Simulation summary

crystal; symmetry; functional; f → unoccupied band transition energy within Hubbard-I [eV]
Gd1 Ge1 Pt1; #187; PBEsol; 7.7
La2 Sb4 Yb1; #115; PBEsol; 0.7
Eu2Si2O7; C2/m; PBEsol; 8.4
Li1 Se2 Sm1; #166; PBEsol; 6.4
Eu3 I3 P1; #9; PBEsol; 2.0
Sm5NiBi3; P63/mcm; PBEsol; 5.2
C2 Li5 Nd3; #123; PBEsol; 4.8
Pb2 Sm1 Sn1; #123; PBEsol; 6.1
EuOCl; P4/nmm; PBEsol; 8.0
GdRh2GeSi; I4mm; PBEsol; 7.8
Eu1 I1 K2 O6; #225; PBEsol; 7.3
Ce1 Ge1 N1 Ni1; #129; PBEsol; 1.8